BaSr$_{2}$As$_{2}$ (P$\bar{3}$m1, trigonal), small hole polaron by r2SCAN+rVV10 → energy gain of the trapped state over the delocalized state 0.03 eV, height of the level above the top of the valence band 0.48 eV, energy cost of the lattice distortion 0.45 eV